r²SCAN gives Cd on the Ga site (next to 4 Ir) in Ir2RhGa6 (No. 164) (1 out of 24) a lattice constant a of 4.163 angstrom, a lattice constant c of 10.18 angstrom, a mean distance between the dopant and its 4 nearest neighbours of 2.701 angstrom and a change in cell volume per atom of 0.968 %.
LDA gives a neutral vacancy on the Br sublattice (next to 1 Cd and 2 V) in a sheet of V2CdBr6 (27 atoms/cell) (remark: not the ground state) a cell spin magnetic moment of 17 μB and a highest spin magnetic moment among all atomic sites of 2.704 μB.
AM05 predicts that Al substituting for Cu in L12 AuCu3 (Pm-3m) (1 in 24) (remark: doubtful: it includes the strain energy of another functional's geometry) has a substitutional energy of -0.85 eV.
PBEsol gives the (110) surface of MnCoPtAl (F-43m) (8.4 Å film) (remark: doubtful) a spin polarization ratio near the Fermi energy of -11.63 %.